Calculated properties

Crystal; Symmetry; System; Functional; Electronic DOS in a window of about ±0.2 eV centered on the Fermi energy [states/eV per atom]
tetragonal Zr2N; I41/amd; (1 0 1) facet, 8.1 Å thin film; HSE06; 0.737
monoclinic Ta3NbV; C2/m; (1 0 0) facet, 19.8 Å thin film; LDA; 1.427